## K2CeMgSe4 (#10)
r2SCAN+rVV10 shifted to the HSE06 gap results
theoretical absorption onset relative to the band gap: 0.42 eV
energy at which direct absorption first reaches 10 per micrometre: 2.42 eV
coefficient of direct absorption for 589 nm light: 0.00 per μm
maximum theoretical PV efficiency for a 0.5-micrometer-thick absorber (direct absorption only): 14.0 %

## Tl3Bi3US8 (#166)
r2SCAN+rVV10 shifted to the HSE06 gap results
theoretical absorption onset relative to the band gap: 0.78 eV
energy at which direct absorption first reaches 10 per micrometre: 2.82 eV
coefficient of direct absorption for 589 nm light: 2.0 per μm
maximum theoretical PV efficiency for a 0.5-micrometer-thick absorber (direct absorption only): 17.1 %

## KSnH (#11)
r2SCAN+rVV10 shifted to the HSE06 gap results
theoretical absorption onset relative to the band gap: 0.03 eV
energy at which direct absorption first reaches 10 per micrometre: 1.65 eV
maximum theoretical PV efficiency for a 0.5-micrometer-thick absorber (direct absorption only): 27.7 %

## K2MnZr2S6 (#12)
r2SCAN+rVV10 shifted to the HSE06 gap results
theoretical absorption onset relative to the band gap: 0.15 eV
energy at which direct absorption first reaches 10 per micrometre: 2.61 eV
coefficient of direct absorption for 589 nm light: 0.00 per μm
maximum theoretical PV efficiency for a 0.5-micrometer-thick absorber (direct absorption only): 15.7 %